Calculations on Sr8TeSe3H8 (C2/m, monoclinic) with BEEF-vdW (remark: doubtful: it includes the strain energy of another functional's geometry) yield a mixing enthalpy with respect to I4/mmm Sr2TeH2 and I4/mmm Sr2SeH2 of 5.701 meV per atom.